With Stillinger-Weber (force field), we obtain for ordered HgS0.8Se0.2 [No. 160] a G_Hill of 22.98 GPa, a Hill Young's modulus EH of 61.64 GPa, a stiffness matrix element C11 of 97.38 GPa, a stiffness matrix element C12 of 50.99 GPa, a stiffness matrix element C13 of 46.08 GPa and a stiffness matrix element C33 of 101.7 GPa.
Calculations on ordered AlSe0.875S0.125 [No. 156] with PET-MAD-S 1.6+D3(BJ) (machine-learned potential) yield a G_Hill of 22.70 GPa, a Hill Young's modulus EH of 56.55 GPa, a stiffness matrix element C11 of 101.5 GPa, a stiffness matrix element C12 of 26.39 GPa, a stiffness matrix element C13 of 10.91 GPa and a stiffness matrix element C33 of 54.12 GPa.
Calculations on titanium nitride with GFN1-xTB (tight binding) yield a G_Hill of 101.3 GPa, a Hill Young's modulus EH of 265.6 GPa, a stiffness matrix element C11 of 369.1 GPa, a stiffness matrix element C12 of 167.2 GPa, a stiffness matrix element C44 of 101.5 GPa and a Hill-averaged Poisson ratio of 0.311. In the lab, it shows a shear modulus of 176.2 GPa, a Young's modulus of 440 GPa, a C11 of 625 GPa (cubic), a C12 of 165 GPa (cubic), a C44 of 163 GPa (cubic) and a Poisson's ratio of 0.25.
With PET-MAD-S 1.6 (machine-learned potential), we obtain for Mg3SSe2 [No. 44] a G_Hill of 18.53 GPa, a Hill Young's modulus EH of 49.51 GPa, a Hill-averaged Poisson ratio of 0.336, an isotropic aggregate VP of 5.089 km/s, a vt (polycrystal) of 2.528 km/s and a Debye temperature (elastic) of 288.5 K.
With MACE-MPA-0+D3(BJ) (machine-learned potential), we obtain for CuSO3 [P21/m] a G_Hill of 22.36 GPa, a Hill Young's modulus EH of 57.02 GPa and a Hill-averaged Poisson ratio of 0.275.
With MACE-MPA-0 (machine-learned potential), we obtain for HfVTiN3 [No. 156] a G_Hill of 127.8 GPa, a Hill Young's modulus EH of 326.6 GPa, a stiffness matrix element C11 of 406.2 GPa, a stiffness matrix element C12 of 148.2 GPa, a stiffness matrix element C13 of 172.1 GPa and a stiffness matrix element C33 of 404.4 GPa.
With PET-OMat-S (machine-learned potential), we obtain for YNi4Al8 [No. 139] a G_Hill of 80.08 GPa, a Hill Young's modulus EH of 195.9 GPa, a stiffness matrix element C11 of 254.2 GPa, a stiffness matrix element C12 of 60.90 GPa, a stiffness matrix element C13 of 49.96 GPa and a stiffness matrix element C33 of 234.2 GPa.
With GGA-PBE, we obtain for In3PAs2 [No. 156] (remark: doubtful) a G_Hill of 24.54 GPa, a Hill Young's modulus EH of 63.56 GPa, a stiffness matrix element C11 of 87.71 GPa, a stiffness matrix element C12 of 38.75 GPa, a stiffness matrix element C13 of 28.04 GPa and a stiffness matrix element C33 of 99.92 GPa.
With PET-MAD-S 1.6 (machine-learned potential), we obtain for TaHf2C3 [No. 71] a G_Hill of 162.8 GPa, a Hill Young's modulus EH of 396.7 GPa, a Hill-averaged Poisson ratio of 0.219, an isotropic aggregate VP of 5.832 km/s, a vt (polycrystal) of 3.499 km/s and a Debye temperature (elastic) of 504.1 K.
With SevenNet-l3i5 (machine-learned potential), we obtain for RuOS [No. 31] a G_Hill of 39.27 GPa, a Hill Young's modulus EH of 112.1 GPa, a Hill-averaged Poisson ratio of 0.427, an isotropic aggregate VP of 7.037 km/s, a vt (polycrystal) of 2.504 km/s and a Debye temperature (elastic) of 358.6 K.
With GFN1-xTB (tight binding), we obtain for CuPt-ordered InP0.5As0.5 a G_Hill of 19.30 GPa, a Hill Young's modulus EH of 52.31 GPa, a stiffness matrix element C11 of 90.08 GPa, a stiffness matrix element C12 of 47.97 GPa, a stiffness matrix element C13 of 42.56 GPa and a stiffness matrix element C33 of 95.71 GPa.
With GGA-PBEsol, we obtain for BaSnTe2 [No. 166] a G_Hill of 20.22 GPa, a Hill Young's modulus EH of 51.46 GPa, a stiffness matrix element C11 of 61.15 GPa, a stiffness matrix element C12 of 17.16 GPa and a stiffness matrix element C13 of 31.68 GPa.